Computed values

monoclinic VZr₂Se₅S (Cm, monoclinic) by rVV10 => total magnetic moment per atom 0.1 Bohr magnetons per atom
orthorhombic BaAg₂VS₄ (I222, orthorhombic) by DFT (r2SCAN) => total magnetic moment per atom 0.1 Bohr magnetons per atom
cubic Ti₂NiAg (Fm3̄m, cubic), cell parameters taken from Sc₂NiAg by OFR2 => total magnetic moment per atom 0.6 Bohr magnetons per atom
monoclinic VSnPtSe₆ (Cm, monoclinic) by PBEsol+SOC => total magnetic moment per atom 0.1 Bohr magnetons per atom
tetragonal LaNiO₂ (P4/mmm, tetragonal), biaxial ε_∥ = -1.6%, (001) plane by HSEsol (remark: doubtful) => total magnetic moment per atom 0.2 Bohr magnetons per atom
SrMnSnSb (Cmcm) by vdW-DF-cx => total magnetic moment per atom 1.0 Bohr magnetons per atom
tetragonal BaMn₂Ge₂ (I4/mmm, tetragonal) by optB88-vdW => total magnetic moment per atom 0.8 Bohr magnetons per atom
NdIr2 (Fd-3m) by MS-B86bl => total magnetic moment per atom 1.0 Bohr magnetons per atom; vs lab value: saturation moment per atom 0.49 μB (cubic Laves)
FeCo3Pd2 (P2/m), on the lattice of FeCo3Ni2 by mTASK => total magnetic moment per atom 1.5 Bohr magnetons per atom
tetragonal TaZrCrRu (P4mm, tetragonal) by AM05+SOC => total magnetic moment per atom 0.1 Bohr magnetons per atom
monoclinic Mg₃VO₄ (P2/c, monoclinic), biaxial ε_∥ = -2.4%, (100) plane by r2SCAN+rVV10 => total magnetic moment per atom 0.0 Bohr magnetons per atom
tetragonal Ba₂LaNdN₂ (P4mm, tetragonal) by hybrid DFT (HSE06) => total magnetic moment per atom 0.5 Bohr magnetons per atom
L12 Pt₃Ni (Pm3̄m, cubic) by DFT-PBEsol => total magnetic moment per atom 0.2 Bohr magnetons per atom
tetragonal CuAgCoBr₄ (I4̄, tetragonal) by hybrid DFT (HSE06) => total magnetic moment per atom 0.4 Bohr magnetons per atom
trigonal EuMn₂P₂ (P3̄m1, trigonal) by vdW-DF-cx+U => total magnetic moment per atom 2.1 Bohr magnetons per atom
cubic MnAu₂Ga (Fm3̄m, cubic), cell parameters taken from MnCu₂Ga by HSEsol => total magnetic moment per atom 1.0 Bohr magnetons per atom
HfFeS2 (P-31m) by AM05 (remark: not the ground state) => total magnetic moment per atom 0.6 Bohr magnetons per atom
rhombohedral CaCuF₆ (R3̄, rhombohedral) by WC => total magnetic moment per atom 0.1 Bohr magnetons per atom
trigonal SrCuO₆I (P312, trigonal) by hybrid DFT (HSE06) (remark: doubtful: two programs disagree under PBEsol) => total magnetic moment per atom 0.2 Bohr magnetons per atom
tetragonal Nb₅Fe (P4/mmm, tetragonal), biaxial ε_∥ = +0.8%, (001) plane by DFT (r2SCAN) => total magnetic moment per atom 0.1 Bohr magnetons per atom
rhombohedral BaCrF₆ (R3̄, rhombohedral) by MS-B86bl => total magnetic moment per atom 0.2 Bohr magnetons per atom
tetragonal MnFe₂Co₃ (P4/mmm, tetragonal), under biaxial strain of +2.4% in the (110) plane, other dimensions fixed by BLYP => total magnetic moment per atom 2.3 Bohr magnetons per atom
Cr3Co4Zn (R-3m) by GAM => total magnetic moment per atom 1.0 Bohr magnetons per atom
Ca5VO6 (C2/m), +2% uniaxial strain along [010], other dimensions held by DFT (r2SCAN) (remark: not the ground state) => total magnetic moment per atom 0.2 Bohr magnetons per atom